Simulation summary

Crystal	Case	Theory	Average distance between the defect Si and its 2 neighbouring O atoms in a supercell of 96 lattice sites sampled at a single k-point [Å]
ferroelectric orthorhombic hafnium oxide	Si-for-Hf substitution, q = 0, point group C1	HSE06 at r2SCAN's lattice	1.746